perovskite BaZrO₃ with 1 In_Zr and 1 Ta_Zr substitutions in 8 formula units, lowest arrangement found, stress-free, space group P-1 by DFT (LDA) (remark: not checked against measurements; its symmetry isn't settled) -> computed E_gap 2.71 eV
tetragonal (P42/nmc) Hf0.5Zr0.5O2 with Ba on 6.25% of the cation sites and W on 6.25% of the cation sites, stress-free, one quasi-random Hf14Zr14Ba2W2O64 cell by DFT-HSE06 (remark: not checked against measurements; the tetragonal cell is distorted, and is tetragonal only on average) -> computed E_gap (counting any defect levels) 4.42 eV
bilayer of MoSiGeN4 (N-Ge-N-Mo-N-Si-N from the bottom) on MoSi2N4 in AbBcBbA BaAcAaB stacking, sites lettered from the bottom, anions in capitals, strained to a common lattice by HSE06 on r²SCAN+rVV10 geometries (remark: not checked against measurements) -> computed E_gap 1.49 eV
beryllium-doped HfO₂, antipolar orthorhombic phase (Pbca), 3.12% of cation sites doped, 1.56% of oxygen sites vacant as compensation, clamped to the polar phase's (001) plane at +2% biaxial strain, in its own lowest orientation, one quasi-random Hf31BeO63 cell by HSE06 on r²SCAN+rVV10 geometries (remark: not checked against measurements) -> computed E_gap (counting any defect levels) 5.29 eV